DFT results

Crystal; System; Theory; Remark; Substrate-clamped piezoelectric response d33,f along c [pm/V]
polar orthorhombic (Pca21) Hf0.5Zr0.5O2 with Y on 9.38% of the cation sites and V on 9.38% of the cation sites; unstressed, one Hf13Zr13Y3V3O64 special quasi-random structure, single-domain, long axis labelled 1, positive 3 along the polarization relative to the fluorite parent phase; DFT (LDA); "not checked against measurements; functionals disagree widely"; -4.36